DFT results

PET-OMat-S (machine-learned potential) predicts that SrAg₂SiTe₃Se (space group #1) has a G_Hill of 8.98 GPa, an aggregate Young's modulus Y (VRH) of 23.81 GPa, a Poisson's ratio νH in the Hill approximation of 0.325, an isotropic aggregate VP of 2.536 km s⁻¹, a vt (polycrystal) of 1.290 km s⁻¹ and an elastic-constant Debye temperature TD of 137.8 K.

r²SCAN predicts that a neutral B interstitial defect in Zr₃TiMoC₅ (space group #8) (supercell of 30 atoms) has an electronic density of states near the Fermi level (within about 0.4 eV) of 0.239 states/eV per atom.

HSE06 predicts that Se substituting for N in RuCd2C6N6 (space group P-31m) (1 in 18) has a cell length a of 6.527 angstrom, a lattice constant c of 6.584 angstrom, a mean dopant–nearest-neighbour distance of 1.718 angstrom and an atomic volume change ΔΩ/Ω0 of 3.635 %.

LDA predicts that the Au₃Sn₂Bi (100) surface (space group #11) (14.4 Å thick layer) (remark: doubtful: it includes the strain energy of another functional's geometry) has a γ_surf of 0.75 J/m2.

GAM gives Sb substituting for S (site 1 of 3) in hexagonal Ga2S3 (space group P61) (1 in 18) (remark: doubtful) a net spin magnetic moment per cell of 0.250 μ_B and a maximum spin magnetic moment on a single atom of 0.060 μ_B.

r²SCAN gives a neutral O interstitial defect in GeSi₁₃C₂ (space group #8) (supercell of 32 atoms) a maximum host-atom displacement Δr_max of 0.465 angstrom.

BEEF-vdW gives the Sr₂PtZn (010) surface (space group #11) (8.8 Å thick layer) a theoretical electronic band gap of 0.00 eV.

r²SCAN+D3(BJ)-ATM gives Br replacing Se in TiNbSe (space group #129) (substituted fraction x = 1/8) an electronic density of states near the Fermi level (within about 0.4 eV) of 0.573 states/eV per atom.